Formula & Case & Theory & Remark & Log10 of the rate constant of crossing the barrier in s⁻¹ (400 °C) & Log10 of the rate constant of crossing the barrier in s⁻¹ (600 °C) & Log10 of the rate constant of crossing the barrier in s⁻¹ (800 °C) & Log10 of the rate constant of crossing the barrier in s⁻¹ (1000 °C) \\
\hline
silicon (110) passivated with hydrogen except at the sites involved & reaction Si2H5* + H* → SiH2* + SiH4(g) (elimination from an adsorbed fragment; the group's SiH3 leaves with the other site's H, and its Si atom bonds to that site) at two bonded surface atoms (Si-Si2H5 and Si-H), cell area 1.25 nm² & transition-state theory on RPBE//r2SCAN+rVV10 & not checked against measurements; a lower path may exist & -8.1 & -3.3 & -0.2 & 1.9 \\